Computed values

Calculations on Sc2TiB4S (P-6m2) with r2SCAN yield a bulk modulus of 186 GPa.